According to B2GP-PLYP-D3(BJ)//ωB97X-D3(BJ), Cl atom loss from gaseous TiCl(OH)₂ to form Ti(OH)₂ (remark: not checked against measurements) has a bond dissociation energy at 0 K of 4.82 eV.
According to ωB97M-V//ωB97X-D3(BJ), the gas-phase dissociation BMe2 → BMe + CH3 (remark: not checked against measurements) has a bond dissociation energy at 0 K of 3.12 eV.